Calculated properties

compound; symmetry; case; theory; remark; result
ZrVO₄ (zirconium vanadium oxide); No. 12; -; r2SCAN+D3(BJ); -; largest local magnetic moment (spin contribution) 0.792 Bohr magnetons
MgTiIrAl intermetallic; No. 216; (1 1 0) slab, 8.8 Å film; WC; -; workfunction 3.99 eV
Ti₃AgCu₄ intermetallic; No. 25; neutral copper-on-silver antisite defect, 32-atom cell; DFT-r2SCAN; -; "average nearest-neighbor outward relaxation at the defect site -0.054 Å; displacement d_max of the most displaced host atom 0.084 Å"
PbBi₂TeSe₃; No. 10; -; MACE-MPA-0 (machine-learned potential); doubtful: it includes the strain energy of another functional's geometry; excess enthalpy over a mechanical mixture of R3̄m PbBi₂Te₄ and R3̄m PbBi₂Se₄ -8.608 meV per atom
RhNiCu₂ intermetallic; No. 12; (0 1 0) slab, 5.1 Å film; DFT-PBEsol; -; magnetic moment per atom 0.26 μB per atom
AcHO₂; No. 4; (1 0 0) slab, 17.0 Å film; MS2; -; E_vac − E_CBM 1.19 eV
MgY₅Sc₄ intermetallic; No. 123; (1 1 0) slab, 4.9 Å film; DFT-HSE06; -; calculated band gap 0.00 eV
RhPdO₂ (rhodium palladium oxide); No. 166; -; PBEsol+DMFT; -; "maximum long-time d-shell magnetic moment in the paramagnetic phase 0.137 Bohr magnetons; maximum equal-time d-shell moment 1.033 Bohr magnetons"